According to hybrid DFT (HSE06), Cs9Ag3Sb2I6 in R-3m, rhombohedral has a computed band gap of 2.06 eV. According to hybrid DFT (HSE06), HgCdO2 in P4122, tetragonal has a computed band gap of 2.14 eV.